First-principles data

[DFT-PBEsol] Tl2Ga2SeTeS2 in Pma2 (remark: doubtful: the gap is so narrow that the bands may be inverted): CBM effective mass = 0.29 m0
[DFT-PBEsol] Rb4Al3GaO8 in P-4m2: CBM effective mass = 0.38 m0
[RPBE] Sb2SeSI2 in Pmn21: CBM effective mass = 0.39 m0
[r²SCAN+rVV10] Sn2S3Se in Pm, atomically thin sheet, 3-layer slab: CBM effective mass = 0.37 m0
[DFT (LDA)] NaLi7B4O10 in P1: CBM effective mass = 0.69 m0
[DFT-PBEsol] GaB3P4 in P-43m (remark: doubtful: the gap is so narrow that the bands may be inverted): CBM effective mass = 0.23 m0
[DFT (LDA)] CdCl2 in R-3m, atomically thin sheet, 5-layer slab: CBM effective mass = 0.35 m0
[DFT (LDA)] WMoS2Se2 in Pm (remark: doubtful): CBM effective mass = 0.58 m0
[PW91] Pb8Se3STe4 in R-3m: CBM effective mass = 0.13 m0
[PBEsol+D3] MgSn3O4 in I4mm: CBM effective mass = 0.27 m0
[DFT-PBEsol] Al5PAs4 in R3m: CBM effective mass = 0.31 m0
[PBE+D3(BJ)] BiSbTe3 in P2/m, atomically thin sheet, 1L nanosheet: CBM effective mass = 0.10 m0